HfTiInN(11-20) (space group P-3m1) (7.9 Å slab) was studied in optB88-vdW (remark: doubtful), where its density of states within about 0.2 eV of the Fermi level equals 0.613 states/eV per atom.

Within rev-vdW-DF2, SrAu₃Si₂(100) (space group C2/m) (21.9 Å slab) is found to have a density of states within about 0.2 eV of the Fermi level of 0.329 states/eV per atom.